Calculated properties

tetragonal Pd15AuIn4 (space group #123), neutral point defect v_Pd (site 1 of 6), 40 atoms per supercell; DFT (r2SCAN); average outward displacement of the defect's nearest neighbors: -0.033 Å; largest displacement magnitude among host-lattice atoms: 0.052 Å
Ni6InSn (space group P4/mmm), neutral In vacancy, 32-atom cell; DFT (PBEsol); average outward displacement of the defect's nearest neighbors: -0.097 Å; largest displacement magnitude among host-lattice atoms: 0.103 Å
cubic MnRuCoSn (space group #216), neutral point defect Co_Ru, 32 atoms per supercell; DFT (PBEsol); average outward displacement of the defect's nearest neighbors: -0.048 Å; largest displacement magnitude among host-lattice atoms: 0.066 Å
tetragonal La2Ir3PtSn4 (space group #115), neutral point defect v_La, 30 atoms per supercell; DFT (r2SCAN); average outward displacement of the defect's nearest neighbors: -0.009 Å; largest displacement magnitude among host-lattice atoms: 0.119 Å
tetragonal ordered W0.5Mo2.5Al (space group #115), neutral point defect v_Mo (site 1 of 2), 32 atoms per supercell; DFT (r2SCAN); average outward displacement of the defect's nearest neighbors: -0.009 Å; largest displacement magnitude among host-lattice atoms: 0.076 Å
orthorhombic Ga6AlP3As4 (space group #44), neutral point defect Al_P (site 3 of 3), 28 atoms per supercell; DFT (PBEsol); average outward displacement of the defect's nearest neighbors: 0.106 Å; largest displacement magnitude among host-lattice atoms: 0.108 Å
tetragonal Pd12Sn3Bi (space group #123), neutral point defect v_Pd (site 1 of 5), 32 atoms per supercell; DFT (r2SCAN); average outward displacement of the defect's nearest neighbors: -0.035 Å; largest displacement magnitude among host-lattice atoms: 0.061 Å
monoclinic CaCu12 (space group #12), neutral point defect v_Cu (site 1 of 3), 26 atoms per supercell; DFT (r2SCAN); average outward displacement of the defect's nearest neighbors: -0.042 Å; largest displacement magnitude among host-lattice atoms: 0.114 Å